According to LAK on r2SCAN geometries, an O atom (bonded to 1 In and 2 Ga; to 1 In and 3 Ga without the defect; 2.16 Å from the defect) at an O vacancy holding two H (charge +2; as one H on metal and a hydroxyl; the missing O was bonded to 2 Ga and 1 Zn; nearest metals Ga at 2.0 Å, Zn at 2.1 Å, Ga at 2.5 Å, Ga at 3.1 Å and In at 3.4 Å) in amorphous InGaZnO4 (remark: such values missed their lab check; a learned potential made the glass) has a quadrupole coupling C_Q of ¹⁷O of -3.13 MHz.